Simulation summary

At the rev-vdW-DF2//r²SCAN+rVV10 level, the etch step *IrCl2 + *Cl → IrCl3(g) (the Ir is an adatom, and takes Cl from the terrace) on Ir(111) with its terrace covered by 1.0 Cl per nm² (1.02 nm² surface cell) (remark: not checked against measurements; other bonds change too; the initial surface has a lower form) shows a ΔE_r for forming the adsorbed products, before they desorb of 0.27 eV. At the r²SCAN+rVV10 level, the etch reaction CoCl2(s) + 2 Hacac(g) → Co(acac)2(g) + 2 HCl(g) of bulk CoCl2 (R-3m) (remark: another spin state is close in energy) shows an overall reaction energy, normalised to the number of atoms removed of 1.73 eV. At the r²SCAN+rVV10 on rev-vdW-DF2 geometries level, one Pd atom on free-standing monolayer 1H-TaS2 with one Ta vacancy (remark: not checked against measurements; leaving the opening costs more; noisy, as this method makes the sheet falsely magnetic) shows an E_b for penetration through the sheet, from the most stable site of 2.46 eV. At the r²SCAN with a full core hole level, an O atom (neighbours Zn at 1.90 Å (which has 4 O), In at 2.23 Å (6 O), In at 2.31 Å (5 O), In at 2.32 Å (6 O)) in amorphous ternary oxide containing indium and zinc in a mole ratio of 1 to 1 (quenched, defect-free, sample ID 4, 1 eV broadening applied, energy calibrant: measured ZnO peak) (remark: not checked against measurements; a learned potential made the glass) shows an O K-edge σ_abs at peak 1 of 3 of 0.95 Mb, a X-ray absorption cross-section σ at the 2nd of 3 O K-edge peaks of 0.66 Mb and an O K-edge XANES intensity at the top of peak 3 of 3 (as a cross section) of 0.38 Mb.